First-principles data

LAK with a full core hole on r²SCAN geometries run on amorphous In-Ga-Zn oxide (In:Ga:Zn = 1:1:2), hydroxyl's O at interstitial H (charge +1) (remark: such values missed their lab check; a learned potential made the glass; some sites include a lasting rearrangement of the glass) finished: 1σ dispersion of the change in X-ray absorption centroid position at the oxygen K edge over 16 sites = 0.25 eV, site-averaged oxygen K-edge X-ray absorption centroid shift (3 sites bonded to 1 gallium and 1 zinc atoms, each referenced to the same atom without the defect) = 0.82 eV, site-averaged oxygen K-edge X-ray absorption centroid shift (4 sites bonded to 2 indium and 1 zinc atoms, each referenced to the same atom without the defect) = 0.90 eV, site-averaged oxygen K-edge X-ray absorption centroid shift (3 sites bonded to 1 indium and 2 zinc atoms, each referenced to the same atom without the defect) = 0.90 eV
r²SCAN with a full core hole run on amorphous In-Ga-Zn oxide (In:Ga:Zn = 4:1:1), O atom (of those within 4 Å) whose 1s level changes most at an O vacancy (charge +2) (remark: such values missed their lab check; a learned potential made the glass; some sites include a lasting rearrangement of the glass) finished: 1σ dispersion of the change in X-ray absorption centroid position at the oxygen K edge over 16 sites = 0.28 eV, site-averaged oxygen K-edge X-ray absorption centroid shift (3 sites bonded to 2 indium and 1 gallium atoms, each referenced to the same atom without the defect) = -0.06 eV, shift of the centroid of the O K-edge absorption (relative to the same atom without the defect, mean over the 3 sites where it's bonded to 2 In, 1 Ga and 1 Zn) = -0.12 eV, shift of the centroid of the O K-edge absorption (relative to the same atom without the defect, mean over the 3 sites where it's bonded to 3 In) = -0.20 eV
LAK with a full core hole on r²SCAN geometries run on a-In–Ga–Zn–O with cation ratio In:Ga:Zn = 1:3:2, O atom (of those within 4 Å) whose 1s level changes most at an O vacancy (charge +2) (remark: such values missed their lab check; a learned potential made the glass; some sites include a lasting rearrangement of the glass) finished: 1σ dispersion of the change in X-ray absorption centroid position at the oxygen K edge over 16 sites = 0.28 eV, site-averaged oxygen K-edge X-ray absorption centroid shift (5 sites bonded to 2 gallium and 1 zinc atoms, each referenced to the same atom without the defect) = -0.10 eV, shift of the centroid of the O K-edge absorption (relative to the same atom without the defect, mean over the 3 sites where it's bonded to 3 Ga) = -0.03 eV, shift of the centroid of the O K-edge absorption (relative to the same atom without the defect, mean over the 3 sites where it's bonded to 1 In, 2 Ga and 1 Zn) = -0.16 eV
r²SCAN with half a core hole run on underdense amorphous InGaZnO4 of density 4.75 g/cm³, hydroxyl's O at interstitial H (charge +1) (remark: such values missed their lab check; a learned potential made the glass; some sites include a lasting rearrangement of the glass) finished: 1σ dispersion of the change in X-ray absorption centroid position at the oxygen K edge over 16 sites = 0.27 eV, shift of the centroid of the O K-edge absorption (relative to the same atom without the defect, mean over the 3 sites where it's bonded to 2 In) = 1.57 eV, site-averaged oxygen K-edge X-ray absorption centroid shift (3 sites bonded to 2 indium and 1 zinc atoms, each referenced to the same atom without the defect) = 1.31 eV, site-averaged oxygen K-edge X-ray absorption centroid shift (6 sites bonded to 1 indium and 2 zinc atoms, each referenced to the same atom without the defect) = 1.30 eV